Computed values

a (1 1 0)-oriented Ag2Cu3 surface (P4/mmm, #123) (film thickness 7.9 Å) was studied in MACE-MPA-0 (machine-learned potential), where its surface energy equals 1.01 J/m2.
Within HSE, a (11-20)-oriented slab of BaAuGe (thickness: approx. 9 Å, indexing: ordered cell, substitution: Ca for outermost Ba) is found to have a density of states within about 0.2 eV of the Fermi level of 0.677 states/eV per atom.
Within r²SCAN, SnGe2SiTe4S4 (P2, #3) is found to have an energy of formation of -0.27 eV/atom.
Within r²SCAN, a (11-20)-oriented Y4RuCu2Zn surface (R-3m, #166) (film thickness 12.2 Å) is found to have a density of states within about 0.2 eV of the Fermi level of 0.676 states/eV per atom.
MoW3Cr9 (R3m, #160) was studied in r²SCAN, where its density equals 11.09 g/cm³, its mean distance to the nearest neighbour equals 2.448 Å, its lattice constant a equals 4.719 Å, its lattice constant c equals 25.99 Å, its mean distance from W to its 15 nearest neighbours equals 2.805 Å and its mean distance from Mo to its 15 nearest neighbours equals 2.807 Å.
K substituting for Sr in SrY2Al9 (R-3m) (1 in 4) was studied in r2SCAN+SOC, where its density of states within about 0.4 eV of the Fermi level equals 0.409 states/eV per atom.
Within GGA-PBEsol, a neutral Pd vacancy (next to 6 La and 3 Pd) in La3Pd4 (P2_1/m, #11) (28-atom supercell, La-rich conditions) is found to have a defect formation energy of 0.15 eV.
a (0 0 1)-oriented UMoC2 surface (Pnma, #62) (film thickness 16.5 Å) was studied in LDA (VWN) (remark: doubtful: it includes the strain energy of another functional's geometry), where its surface energy equals 3.41 J/m2.